First-principles data

Q: What does MACE-MPA-0 (machine-learned potential) give for Ca<sub>2</sub>PdCuAl<sub>4</sub> (space group Amm2, #38)?
A: The Voigt–Reuss–Hill shear modulus is 38.53 GPa, the modulus of elasticity (Hill average) is 94.47 GPa, the isotropic Poisson ratio (VRH) is 0.226, the longitudinal sound speed in the polycrystalline material is 5.334 km s⁻¹, the transverse sound velocity v<sub>t</sub> of the polycrystalline aggregate is 3.173 km s⁻¹ and the Debye temperature from elastic wave velocities is 389.1 K.

Task: estimate the DFT-PBEsol result for neutral palladium on the iridium site in IrPd<sub>3</sub> (space group I4/mmm, #139) (32-atom host supercell, Ir-rich regime).
Answer: energy of formation -0.84 eV